Calculated properties

Within r2SCAN+rVV10, the reaction Zr-O + HBr → Zr-Br + H-O of one molecule with one Zr-O bond in amorphous ZrO2 (at one 1.96 Å bond picked for a low transition state, with the attacked Zr bonded to 6 O, and the leaving O to 2 Zr at an angle of 146° to the bond, before the molecule comes) (remark: a learned potential made the glass) is found to have an attacked-Zr Bader charge of 2.64 e and a QTAIM charge of the leaving O atom of -1.28 e.